- α-quartz silica, Cu interstitial paired with B on the Si site, charge -1, spin 1/2, about C2 symmetry, nucleus: O with 2 Si at 1.61 to 1.62 Å, 4.61 Å from the atom with the most spin, mean of 2 alike: HSE06 (remark: this charge is never the stable one) principal ¹⁷O hyperfine value (smallest in size) -3.27 MHz, principal ¹⁷O hyperfine value (middle in size) -3.36 MHz, principal ¹⁷O hyperfine value (largest in size) -6.83 MHz, core-polarization part of the isotropic ¹⁷O hyperfine coupling 0.78 MHz
- bare TiN(100), reaction MoOF4 → MoOF3* + F* at a full inhibitor layer of acetic acid (bound by AcOH → C2H3O2* + ½ H2; 5.6 per nm²), less one molecule per cell,, 1.78 nm² cell: r²SCAN+rVV10 (remark: not checked against measurements) transition-state energy (relative to the separated reactants) -2.92 eV, activation barrier (from the adsorbed state) 0.54 eV, shift of the transition-state energy by the inhibitor (inhibited less uninhibited surface, each at its best site) 1.13 eV, reaction energy (from the separated reactants to the adsorbed products) -3.04 eV
- gaseous Si(CF3)Cl2, name: dichloro(trifluoromethyl)silicon: ωB97X-D3(BJ) zero-point energy 0.488 eV, lowest harmonic wavenumber 40 cm-1, highest harmonic wavenumber 1202 cm-1
- amorphous InGaZnO4 with a low mass density of 4.75 g cm⁻³, Zn atom (bonded to 4 O at 1.88 to 2.08 Å), undefected host, quenched structure no. 7: LAK on r²SCAN geometries (remark: such values missed their lab check; a learned potential made the glass) quadrupole coupling C_Q of ⁶⁷Zn -25.4 MHz
- amorphous In-Ga-Zn oxide (In:Ga:Zn = 3:2:1), O atom (of those within 4 Å) whose 1s level changes most at an O vacancy holding one H (charge +1): HSE06 on r²SCAN geometries (remark: such values missed their lab check; a learned potential made the glass; some sites include a lasting rearrangement of the glass) size of the quadrupole coupling C_Q of ¹⁷O (mean over 6 sites) 4.07 MHz, size of the quadrupole coupling C_Q of ¹⁷O (lowest of 6 sites) 1.00 MHz, size of the quadrupole coupling C_Q of ¹⁷O (highest of 6 sites) 6.04 MHz, scatter (1σ) of the size of the quadrupole coupling C_Q of ¹⁷O (over 6 sites) 2.17 MHz
- isolated Y⁰–Pd⁰ atom pair, lowest-lying state found, taken as positive with the positive pole at Pd: scalar-relativistic r²SCAN dipole moment (0.7 Å apart) -5.07 D, dipole moment (0.8 Å apart) -4.09 D, dipole moment (0.9 Å apart) -4.33 D, dipole moment (1 Å apart) -4.74 D, dipole moment (1.1 Å apart) -5.03 D, dipole moment (1.2 Å apart) -5.10 D
- (0001) surface of AlN with three quarters of the outermost aluminum atoms bonded to OH and the remainder to H2O, band of the Al-O stretch of OH2 bonded to Al (mixed with the motion of the slab's own bonds; 2 modes per cell), cell area 1.0 nm²: r²SCAN+rVV10 (remark: the slab has an unscreened polarization field; noisy force constants) harmonic wavenumber (intensity-weighted mean) 606 cm-1, harmonic wavenumber with D in place of H 588 cm-1
- gaseous HfCl(NH2)3, name: triamidochlorohafnium: B2GP-PLYP-D3(BJ)//ωB97X-D3(BJ) (remark: not checked against measurements) vertical ionization energy 9.46 eV, adiabatic ionization energy 8.74 eV